Calculated properties

Calculations on ZnLiNaSeS in Cm with LDA+U yield a cell volume per atom of 18.0 Å³ per atom.
Calculations on Mo3PtGeSi3 in P4mm (on the lattice of Ru3PtGeSi3) with r²SCAN+SOC yield a near-Fermi-level density of states (DOS, window half-width ≈ 0.2 eV) of 0.670 states/eV per atom.
Calculations on PdLa2Mg2 in I4/mmm ((001) biaxial strain, ε = +3%) with vdW-DF-C09 yield a lowest q = 0 optical phonon frequency ν_opt (minus sign if imaginary) of 55.76 cm^-1.
With DFT-PBEsol, we obtain for Nb4B2SnTe in P-6m2 (+1.2% uniaxial strain along [11-20]) (remark: without LO-TO splitting) a highest Γ-point phonon frequency of 637 cm^-1.
With HSE12, we obtain for SnIn2MgN4 in I-42m a lowest q = 0 optical phonon frequency ν_opt (minus sign if imaginary) of 144.0 cm^-1.
With DFT-PBEsol, we obtain for Cu3TaTi4 in P4/mmm a bulk modulus K of 143 GPa.
With GW (G0W0@r²SCAN), we obtain for Na2KSbSeS3 in Cm a theoretical direct gap Eg,dir of 3.871 eV.
Calculations on Zn4SnSe5 in Imm2 (ε_biax = +1% in the (001) plane, all other strains zero) with DFT-HSE06 yield a theoretical band gap of 1.52 eV.
With PET-OMat-S (machine-learned potential), we obtain for Ru3Nb2Al in P4/mmm an E_f of -0.43 eV atom⁻¹.
Calculations on Cd2AgSc in Fm-3m (lattice fixed to that of ScAgZn2) with HSE03 yield a theoretical band gap of 0.00 eV.
Calculations on Cu6AgGe in P-6m2 with DFT-PBEsol (remark: without LO-TO splitting) yield a highest Γ-point phonon frequency of 243 cm^-1.
Calculations on VSr3O4 in P2/c with DFT-HSE06 yield a cell volume per atom of 15.1 Å³ per atom.